{"formula": "Al2BiSbTe4", "sg": "P2/m", "case": "at 3 GPa", "xc": "TM", "DOS near EF (about ±0.2 eV) [states/eV per atom]": 0.418}
{"formula": "rhombohedral Ag₈SF₆", "sg": "R3̄", "xc": "DFT-HSE06", "remark": "without LO-TO splitting", "highest optical phonon frequency at Γ [cm^-1]": 323}
{"formula": "CsRbSn2O3", "sg": "R-3m", "case": "-2.4% biaxial strain in the (10-10) plane", "xc": "HISS", "calculated bandgap [eV]": 1.86}
{"formula": "rhombohedral V₂GaC", "sg": "R3m", "xc": "DFT-r2SCAN", "ρph(300 K) in the ab plane [μΩ cm]": 14.42, "phonon-limited resistivity along the c axis at 300 K [μΩ cm]": 67.35, "electron-phonon interaction constant lambda": 0.295, "conduction-electron mean free path at 300 K [nm]": 6.709}
{"formula": "tetragonal TaZn₂Al", "sg": "P4/mmm", "xc": "HISS+SOC", "softest optical mode frequency at q = 0 (negative if unstable) [cm^-1]": 156.8}
{"formula": "CsLuS2O8", "sg": "P-3m1", "xc": "DFT-HSE06", "average volume per atom [A^3/atom]": 18.4}
{"formula": "tetragonal Rh₂PdAuNi₄Ge₄", "sg": "I4mm", "case": "(001) biaxial strain, ε∥ = +1.6%, ε⊥ = 0", "xc": "DFT-r2SCAN", "softest optical mode frequency at q = 0 (negative if unstable) [cm^-1]": 58.11}
{"formula": "CoSi2", "sg": "I4/mcm", "xc": "PBEsol+DMFT", "largest lasting magnetic moment of any d shell in the paramagnetic regime [Bohr magnetons]": 0.036, "instantaneous d-shell moment (maximum over sites) [Bohr magnetons]": 1.321, "QP mass enhancement": 1.150}